Calculated properties

Calculations on an orthorhombic HfTi₂N₃(001) slab (space group Immm) (9.2 Å film) with PBEsol yield a surface energy of 2.91 J/m2.
Calculations on a trigonal NiZnInBi(112̄0) slab (space group P3m1) (4.3 Å film) with PBEsol yield a surface energy of 0.82 J/m2.
Calculations on a trigonal Zn₄SSe₂Te(112̄0) slab (space group P3m1) (10.0 Å film) with LDA (remark: doubtful: it includes the strain energy of another functional's geometry) yield a surface energy of 0.43 J/m2.
Calculations on the (110) surface of chalcopyrite AgGaS2 (space group I-42d) (8.2 Å film) with PBEsol (remark: doubtful: it includes the strain energy of another functional's geometry) yield a surface energy of 0.43 J/m2.
With PBEsol, we obtain for an α-gallium oxide(0001) slab (space group R3̄c) (9.0 Å film) a surface energy of 1.12 J/m2.
With PBEsol, we obtain for a rutile germanium dioxide(100) slab (8.8 Å film) a surface energy of 1.11 J/m2.
Calculations on a tetragonal iron trigallide(100) slab (space group P4₂/mnm) (12.4 Å film) with vdW-DF-cx (remark: doubtful: it includes the strain energy of another functional's geometry) yield a surface energy of 2.12 J/m2.
Calculations on the (11-20) surface of YAlO3 (space group R-3c) (10.5 Å film) with PBEsol yield a surface energy of 1.43 J/m2.
With PBEsol, we obtain for a trigonal AuAg₂(0001) slab (space group P3̄m1) (14.5 Å film) (remark: doubtful: it includes the strain energy of another functional's geometry) a surface energy of 1.07 J/m2.
Calculations on a brookite titanium dioxide(010) slab (4.6 Å film) with Buckingham (force field) yield a surface energy of 2.11 J/m2. Experiment gives TiO2 (brookite, Pbca) a mean surface energy of 1 J/m² (calorimetry).
Calculations on an orthorhombic Ga₃AsP₂(100) slab (space group Cmc2₁) (17.5 Å film) with PET-OMat-S (machine-learned potential) yield a surface energy of 0.62 J/m2.
With PBEsol, we obtain for a rhombohedral HgSnN₂(112̄0) slab (space group R3m) (7.1 Å film) a surface energy of 0.82 J/m2.
With r2SCAN, we obtain for a face-centered cubic actinium(110) slab (5.9 Å film) a surface energy of 0.74 J/m2.
With PBEsol, we obtain for an orthorhombic InAlGaAs₃(110) slab (space group C222₁) (16.5 Å film) a surface energy of 1.14 J/m2.
Calculations on a tetragonal Cu₄TiS₄(001) slab (space group I4̄2m) (20.9 Å film) with PET-OMAD-S+D3(BJ) (machine-learned potential) yield a surface energy of 0.70 J/m2.
Calculations on a tetragonal lithium thiogallate(110) slab (space group I4̄2d) (10.0 Å film) with SevenNet-0 (machine-learned potential) yield a surface energy of 0.46 J/m2.
With PBE, we obtain for the (001) surface of rutile VO2 (space group P42/mnm) (7.1 Å film) a surface energy of 1.23 J/m2.
With PBEsol, we obtain for a tetragonal HfTaNbC₃(110) slab (space group I4mm) (4.5 Å film) a surface energy of 1.99 J/m2.
With PBE, we obtain for an alpha-iron(001) slab (12.5 Å film) (remark: doubtful: it includes the strain energy of another functional's geometry) a surface energy of 2.79 J/m2. When Fe (Im-3m) is measured, the mean surface energy is 1.95 J/m² (in ultra high vacuum or helium).
Calculations on a monoclinic AuAl(100) slab (space group P2₁/m) (19.1 Å film) with PBE+D3(BJ) (remark: doubtful: it includes the strain energy of another functional's geometry) yield a surface energy of 1.69 J/m2.
With MACE-MPA-0 (machine-learned potential), we obtain for a monoclinic hafnium titanate(100) slab (space group P2₁) (9.9 Å film) a surface energy of 1.07 J/m2.
Calculations on the (100) surface of Ta4NbC5 (space group C2/m) (18.3 Å film) with PBE yield a surface energy of 3.28 J/m2.
Calculations on the (110) surface of CrS2 (space group I-42d) (5.4 Å film) with PET-OMat-S (machine-learned potential) yield a surface energy of -0.07 J/m2.
Calculations on a marcasite-type ruthenium diantimonide(100) slab (12.0 Å film) with PBE yield a surface energy of 1.60 J/m2.
With SevenNet-0 (machine-learned potential), we obtain for a monoclinic Sc₅AlN₆(100) slab (space group C2/m) (4.7 Å film) a surface energy of 2.53 J/m2.
With PBE, we obtain for a trigonal GaAlNAs(112̄0) slab (space group P3m1) (3.6 Å film) (remark: doubtful: it includes the strain energy of another functional's geometry) a surface energy of 0.10 J/m2.
Calculations on the (11-20) surface of AgGaO2 (space group P3m1) (8.0 Å film) with PBE (remark: doubtful: the cells may differ in a second way, such as a distortion that only some of them made, so their differences needn't come from the stated change) yield a surface energy of -0.19 J/m2.
Calculations on the (111) surface of NaTl-type LiZn (space group Fd-3m) (14.2 Å film) with r2SCAN (remark: doubtful: it includes the strain energy of another functional's geometry) yield a surface energy of 0.73 J/m2.
With SevenNet-l3i5 (machine-learned potential), we obtain for an orthorhombic MgCd₂Zn₂Te₅(010) slab (space group Imm2) (6.7 Å film) a surface energy of 0.23 J/m2.
Calculations on a rock-salt yttrium nitride(001) slab (space group Fm3̄m) (7.4 Å film) with PET-OMAD-S+D3(BJ) (machine-learned potential) yield a surface energy of 1.66 J/m2.
With PBE, we obtain for an orthorhombic NiIn₄(110) slab (space group Ccce) (10.9 Å film) (remark: doubtful: it includes the strain energy of another functional's geometry) a surface energy of 0.72 J/m2.
Calculations on a tetragonal digallium pentatelluride(100) slab (space group I4/m) (3.9 Å film) with LDA (remark: doubtful: it includes the strain energy of another functional's geometry) yield a surface energy of 0.44 J/m2.